At the r²SCAN level, intermetallic Tb2MgNi6Al9 (P6/mmm, No. 191) shows an intrinsic resistivity at 300 K of 17.9 μΩ-cm. According to r²SCAN, Sc3ReC4 (Immm) has an intrinsic resistivity at 300 K of 33.7 μΩ-cm. According to r²SCAN, cubic perovskite BaNbO3 (Pm-3m, No. 221) has an intrinsic resistivity at 300 K of 9.9 μΩ-cm. At the r²SCAN level, scandium magnesium nitride (Sc3Mg7N2) (R-3m, No. 166) shows an intrinsic resistivity at 300 K of 13.7 μΩ-cm. According to r²SCAN, dysprosium nickel aluminum germanide (Dy3NiAl3Ge2) (P-62m, No. 189) has an intrinsic resistivity at 300 K of 44.0 μΩ-cm. At the r²SCAN level, Sc3P2S (Immm, No. 71) shows an intrinsic resistivity at 300 K of 13.8 μΩ-cm. According to r²SCAN, palladium boride (Pd5B2) (C2/c, No. 15) has an intrinsic resistivity at 300 K of 19.2 μΩ-cm. When it is measured, the resistivity is 26 μΩ cm (293 K). According to r²SCAN, CaF2-type platinum dialuminide has an intrinsic resistivity at 300 K of 6.9 μΩ-cm. According to r²SCAN, vanadium boride (V3B4) (P4_2/nmc, No. 137) has an intrinsic resistivity at 300 K of 14.0 μΩ-cm. At the r²SCAN level, Y3SiSe2 (Immm) shows an intrinsic resistivity at 300 K of 19.4 μΩ-cm. According to r²SCAN, sodium tantalum tungsten oxide (Na2TaWO6) (R32, No. 155) has an intrinsic resistivity at 300 K of 25.0 μΩ-cm. At the GGA-PBEsol level, K2Pt2Ge (Immm) shows an intrinsic resistivity at 300 K of 25.4 μΩ-cm. At the r²SCAN level, intermetallic KAu2 (Fd-3m, No. 227) shows an intrinsic resistivity at 300 K of 23.3 μΩ-cm. At the GGA-PBEsol level, copper iridium telluride (CuIrTe2) (P-3m1, No. 164) shows an intrinsic resistivity at 300 K of 25.4 μΩ-cm. According to r²SCAN, intermetallic SmMg3Bi (P4/nmm, No. 129) has an intrinsic resistivity at 300 K of 28.8 μΩ-cm. At the r²SCAN level, ruthenium osmium silicide (Ru3OsSi4) (R-3m, No. 166) shows an intrinsic resistivity at 300 K of 4.3 μΩ-cm.